Computed values

Ta4Os2NiPdSn4 (I-4), (001) biaxial strain, ε = +1.5%
functional: r²SCAN+rVV10
electron effective mass: 0.74 m_e

ZnTiO3 (I4/mcm)
functional: GLLB-SC
electron effective mass: 0.36 m_e

C13H6S12 (P-1)
functional: WC
electron effective mass: 3.07 m_e

tetragonal rutile SnO2, (100) biaxial strain, ε = +3%
functional: HSE06
electron effective mass: 0.21 m_e
measured: unstrained SnO2 (rutile, P42/mnm): electron mass 0.24 m_e

CsK2AsO4 (I-42m)
functional: HSE06
electron effective mass: 0.43 m_e

LiNa2VSe4 (I-42m)
functional: PBEsol
electron effective mass: 1.07 m_e

m-ZrO2
functional: mBJ
remark: doubtful
electron effective mass: 1.80 m_e

KSbSeTe (R3m)
functional: PBEsol
electron effective mass: 0.15 m_e

Ba3ZrTi2O9 (Pmm2), P = 3 GPa
functional: optB88-vdW
electron effective mass: 0.71 m_e

ZnO (P3m1), -1.2% uniaxial strain parallel to [11-20]
functional: r2SCAN
electron effective mass: 0.18 m_e
measured: unstrained ZnO (P63mc): electron mass 0.26 m_e

LiTePSe (R3m)
functional: HSE06
electron effective mass: 0.07 m_e

La4SiO8 (C2/m)
functional: r2SCAN
electron effective mass: 0.63 m_e

K2Na2PoS (P4/nmm)
functional: PBEsol
electron effective mass: 0.20 m_e

BaSrHfS4 (Cmmm), (001) biaxial strain, ε = +1%
functional: vdW-DF3-opt2
remark: doubtful
electron effective mass: 0.25 m_e

MgCd2Hg2S5 (R3m), P = 4 GPa
functional: PBEsol
electron effective mass: 0.08 m_e

In3GaTeS3 (Pm)
functional: MS-PBEl
electron effective mass: 0.38 m_e

Hf3TiO8 (Cmmm), constrained to the Hf3ZrO8 lattice
functional: HSE06
electron effective mass: 1.58 m_e

BN (P-6m2)
functional: GFN1-xTB (tight binding)
remark: doubtful
electron effective mass: 1.53 m_e

ScHSSe (Cmc21), (010) biaxial strain, ε = +1%
functional: r²SCAN+rVV10
electron effective mass: 1.04 m_e

BAl2N2As (P3m1)
functional: AM05
electron effective mass: 0.27 m_e

TeAsBr (C2/m), constrained to the TeAsI lattice
functional: HSE06+D3
electron effective mass: 0.32 m_e

Bi2OS2 (P4/nmm)
functional: LDA
electron effective mass: 0.20 m_e

Hf2Ag2ZnF14 (C2/m), P = 7.5 GPa
functional: PBEsol
electron effective mass: 1.52 m_e

KLiCrO4 (I-4), +1% biaxial strain in the (001) plane
functional: r2SCAN
electron effective mass: 4.58 m_e

LiAgPb2S3 (Cm), constrained to the NaLiPb2S3 lattice
functional: WC
electron effective mass: 0.38 m_e

NaBaCoH6 (F-43m)
functional: r2SCAN
electron effective mass: 0.99 m_e

CsCu2P (I41/amd), P = 2 GPa
functional: HSE06
electron effective mass: 0.40 m_e

CdSnSi2O7 (C2)
functional: r2SCAN
electron effective mass: 0.38 m_e

SrMnTeO6 (P312)
functional: PBEsol
electron effective mass: 0.90 m_e

YAuO2 (P63/mmc), +1.5% uniaxial strain parallel to [11-20]
functional: AM05
electron effective mass: 0.44 m_e

LaInS2 (R-3m), P = 1.5 GPa
functional: PBEsol
electron effective mass: 1.03 m_e

WMo3Se8 (P-6m2), (0001) biaxial strain, ε = -2%
functional: LDA
electron effective mass: 0.48 m_e